First-principles data

adsorbed Rh(C$_2$H$_4$)$_2$(acac) on rhodium (111) carrying 10.2 O adatoms/nm², 1.57 nm² cell, acac: acetylacetonate
functional: r²SCAN+rVV10//rev-vdW-DF2
remark: the same calculation in rev-vdW-DF2 missed its lab check on clean surfaces; the energy of spin polarization is rev-vdW-DF2's; includes a transfer of charge that depends on the cell, and is probably overstated; the slab's lower magnetic state isn't used
ΔE$_{ads}$ (negative for stable adsorption): -1.74 eV

Ru(MeCp)2 adsorbed on Ru(0001) precovered with 7.5 O per nm², 1.59 nm² cell
functional: r²SCAN+rVV10//rev-vdW-DF2
remark: the same calculation in rev-vdW-DF2 missed its lab check on clean surfaces
ΔE$_{ads}$ (negative for stable adsorption): -1.66 eV
adsorption energy difference from the bare surface (positive if weaker): -0.02 eV

H$_2$(ads) on (Al,Ni)-terminated NiAl(110) with N(CH$_3$)$_2$(ads) already present at 4.3 nm⁻², 0.94 nm² cell
functional: optB88-vdW//rev-vdW-DF2
remark: the same calculation in rev-vdW-DF2 missed its lab check on clean surfaces
ΔE$_{ads}$ (negative for stable adsorption): -0.09 eV
adsorption energy difference from the bare surface (positive if weaker): -0.03 eV

Al(CH2CHCH2)(CH3)2 adsorbed on Al-terminated Ni2Al3(10-11)
functional: rev-vdW-DF2
remark: this method missed its lab check
ΔE$_{ads}$ (negative for stable adsorption): -2.23 eV
formation energy referenced to solid Al and gas-phase CH$_4$ and H$_2$: 2.37 eV

Zr(NEtMe)4 adsorbed on α-cristobalite SiO2(101) with 4.9 F per nm², coverage 0.61 per nm², intact
functional: r²SCAN+rVV10
remark: not checked against measurements
binding energy to the surface (negative if bound): -0.73 eV

Mo((CH3)3CN)2Cl2 adsorbed on Mo(110) precovered with 14.3 Zn per nm², 1.75 nm² cell
functional: optB88-vdW//rev-vdW-DF2
remark: the same calculation in rev-vdW-DF2 missed its lab check on clean surfaces; an adsorbed state may be short-lived
ΔE$_{ads}$ (negative for stable adsorption): -1.59 eV

SiHMe3 adsorbed on hydroxylated bixbyite In2O3(111), with 3.4 bridging OH per nm², coverage 0.56 per nm², intact
functional: ωB97M-V//r²SCAN+rVV10
remark: not checked against measurements; at best metastable, as a reacted form is lower in r2SCAN+rVV10
binding energy to the surface (negative if bound): -0.72 eV

EtOH adsorbed on fluorinated α-Al2O3(1-102), with 8.2 terminal F and 8.2 bridging F per nm², coverage 0.82 per nm², intact
functional: ωB97M-V//r²SCAN+rVV10
remark: not checked against measurements; the surface is metastable, as it has a lower form; a bond of the surface opens
binding energy to the surface (negative if bound): -2.33 eV

CF4 adsorbed on chlorinated monoclinic HfO2(-111), with 2.3 terminal Cl and 6.9 bridging Cl per nm², coverage 0.76 per nm², intact
functional: RPBE-D3//r²SCAN+rVV10
remark: not checked against measurements
binding energy to the surface (negative if bound): -0.12 eV

Cu(hfac)(vtms) adsorbed on Al/Cu-terminated η2-CuAl(001) (axes b < c < a), hfac: hexafluoroacetylacetonate, vtms: vinyltrimethylsilane, SiC5H12
functional: optB88-vdW//rev-vdW-DF2
remark: the same calculation in rev-vdW-DF2 missed its lab check
ΔE$_{ads}$ (negative for stable adsorption): -4.07 eV
energy of formation with respect to Cu(s), CH$_4$(g), SiH$_4$(g), H$_2$O(g), HF(g) and H$_2$(g): 8.48 eV

CoH(PF$_3$)$_4$(ads) on (Co,Si)-terminated CoSi(100) with N(CH$_3$)$_2$(ads) already present at 2.6 nm⁻², 1.56 nm² cell
functional: r²SCAN+rVV10//rev-vdW-DF2
remark: the same calculation in rev-vdW-DF2 missed its lab check on clean surfaces; it may split as it lands; the slab's lower magnetic state isn't used
ΔE$_{ads}$ (negative for stable adsorption): -0.62 eV
adsorption energy difference from the bare surface (positive if weaker): 0.21 eV

OH on β-Si$_3$N$_4$(0001) with 6.0 Cl and 6.0 NH per nm², coverage 0.67 per nm², intact
functional: HSE06-D3//r²SCAN+rVV10
remark: not checked against measurements; at best metastable, as a reacted form is lower in r2SCAN+rVV10
binding energy to the surface (negative if bound): -0.21 eV